At the DFT (PBEsol) level, SrHgPb (P63mc) shows a volume of 29 Å³ per atom.